Calculated properties

Formula & Space group & Method & Result \\
\hline
monoclinic Mn$_{3}$O$_{16}$P$_{4}$V & Pm, no. 6 & r²SCAN+U & log moment slope with log volume 0.15; hydrostatic bulk modulus 52.4 GPa \\
monoclinic CrO$_{2}$ & C2/m, no. 12 & r²SCAN+U & nearest neighbours (Cr–O) 1.86 Å \\
monoclinic AgBiGe$_{2}$S$_{6}$ & C2/c, no. 15 & r²SCAN & elastic constant (C46) -2.1 GPa \\
hexagonal As$_{2}$SiTi$_{3}$Zr$_{3}$ & P$\bar{6}$2m, no. 189 & r²SCAN & interband ε2 (3 eV) 10; interband ε2 (5 eV) 10 \\